According to SevenNet-l3i5 (machine-learned potential), an atomically thin sheet of mackinawite (FeS) [P4/nmm] (layer number N = 1) (remark: doubtful: it includes the strain energy of another functional's geometry) has an energy of formation of -0.56 eV per atom.